DFT results

According to r²SCAN, Al2Mg2S6Zn (C2/m, #12) has a volume of 18 Å3/atom.
According to PBEsol, HgSeTeZn (R3m, #160) (remark: without LO-TO splitting) has a highest Γ-point phonon frequency of 206 cm-1.